Computed values

| Crystal | Symmetry | Method | Result |
|---|---|---|---|
| Sc2MgRh5Si2 | P4/mbm | r2SCAN | volume 15.3 Å³ per atom |
| Cs(NH3)OH | P21/c, monoclinic | r²SCAN+rVV10 | energy of formation -0.86 eV per atom |